Calculated properties

Calculations on the (0001) surface of Zr₃NO [R3̄, #148] (20.8 Å film) with PBEsol yield a theoretical bandgap energy of 0.0 eV.